Relaxed structures from a DFT study of InAlP2 (P-4m2) with Sn on 3.12% of the Al sites (3.4×10²⁰ cm⁻³); ordered alloy, periodic array of neutral dopants, at the undoped r2SCAN lattice

They can include metastable forms, forms that only their symmetry keeps from distorting, and reference structures, such as a clean host or a free molecule. Many lattices were held, and may come from another functional.

A doped cell (31 Al, 32 In, 64 P and 1 Sn atoms, net moment 0.8 μB), relaxed in r2SCAN on the undoped crystal's lattice:
128
Lattice="16.0655 0 0 0 16.0655 0 8.0328 8.0328 11.3876" pbc="T T T"
In 8.032 8.034 0
In 12.05 8.034 0
In 8.032 12.048 0
In 12.05 12.048 0
P 4.195 2.008 1.44
P 15.887 2.008 1.44
P 8.065 2.008 1.544
P 12.017 2.008 1.544
P 4.015 6.029 1.554
P 8.032 6.026 1.553
P 12.05 6.026 1.553
P 16.067 6.029 1.554
P 4.017 10.041 1.55
P 8.032 10.041 1.553
P 12.049 10.041 1.553
P 16.064 10.041 1.55
P 4.015 14.053 1.554
P 8.032 14.056 1.553
P 12.05 14.056 1.553
P 16.067 14.053 1.554
Sn 2.008 2.008 2.847
Al 6.09 2.008 2.846
Al 13.992 2.008 2.846
Al 6.025 6.025 2.847
Al 10.041 6.024 2.847
Al 14.057 6.025 2.847
Al 2.008 6.09 2.848
Al 2.008 10.041 2.843
Al 6.024 10.041 2.847
Al 10.041 10.041 2.847
Al 14.058 10.041 2.847
Al 2.008 13.992 2.848
Al 6.025 14.057 2.847
Al 10.041 14.058 2.847
Al 14.057 14.057 2.847
Al 10.041 18.074 2.851
P 6.029 4.015 4.14
P 10.041 4.017 4.143
P 14.053 4.015 4.14
P 6.026 8.032 4.141
P 10.041 8.032 4.141
P 14.056 8.032 4.141
P 6.026 12.05 4.141
P 10.041 12.049 4.141
P 14.056 12.05 4.141
P 6.029 16.067 4.14
P 10.041 16.064 4.143
P 14.053 16.067 4.14
P 18.074 8.065 4.15
P 18.074 12.017 4.15
P 18.074 4.195 4.254
P 18.074 15.887 4.254
In 8.036 4.018 5.697
In 12.046 4.018 5.697
In 4.019 8.034 5.695
In 8.034 8.032 5.694
In 12.048 8.032 5.694
In 16.063 8.034 5.695
In 4.019 12.048 5.695
In 16.063 12.048 5.695
In 8.034 12.05 5.694
In 12.048 12.05 5.694
In 4.052 16.045 5.727
In 16.03 16.045 5.727
In 8.036 16.064 5.697
In 12.046 16.064 5.697
In 4.052 20.102 5.727
In 16.03 20.102 5.727
P 8.034 6.025 7.249
P 12.048 6.025 7.249
P 8.033 10.041 7.246
P 12.048 10.041 7.246
P 16.066 10.041 7.246
P 20.082 10.041 7.246
P 8.034 14.057 7.249
P 12.048 14.057 7.249
P 8.033 18.074 7.247
P 12.049 18.074 7.247
P 16.066 18.074 7.247
P 20.081 18.074 7.247
P 16.06 6.039 7.263
P 20.087 6.039 7.263
P 16.06 14.043 7.263
P 20.087 14.043 7.263
Al 6.025 6.025 8.541
Al 10.041 6.024 8.541
Al 14.057 6.025 8.541
Al 6.024 10.041 8.536
Al 10.041 10.041 8.538
Al 14.058 10.041 8.536
Al 18.074 10.041 8.541
Al 6.025 14.057 8.541
Al 10.041 14.058 8.541
Al 14.057 14.057 8.541
Al 18.074 14.057 8.546
Al 6.025 18.074 8.541
Al 10.041 18.074 8.541
Al 14.057 18.074 8.541
Al 18.074 18.074 8.543
Al 18.074 22.091 8.546
P 10.041 8.034 9.835
P 14.071 8.027 9.818
P 18.074 8.033 9.835
P 22.076 8.027 9.818
P 10.041 12.048 9.835
P 18.074 12.049 9.835
P 14.071 12.055 9.818
P 22.076 12.055 9.818
P 10.041 16.065 9.834
P 14.058 16.066 9.832
P 18.074 16.066 9.835
P 22.089 16.066 9.832
P 10.041 20.082 9.834
P 14.058 20.081 9.832
P 18.074 20.081 9.835
P 22.089 20.081 9.832
In 8.012 12.084 11.354
In 12.069 12.084 11.354
In 16.067 12.052 11.386
In 20.08 12.052 11.386
In 8.031 16.069 11.385
In 12.051 16.069 11.385
In 8.031 20.079 11.385
In 12.051 20.079 11.385
In 8.012 24.063 11.354
In 12.069 24.063 11.354
In 16.067 24.095 11.386
In 20.08 24.095 11.386
